First-principles data

r²SCAN+rVV10 run on Rb(NH3)2I (C2/c) finished: DOS effective mass m*_DOS (holes) = 8.2 mₑ, effective density of states at the valence band edge at 300 K = 5.9e+20 cm⁻³, energy separation between the two highest valence bands = 0.02 eV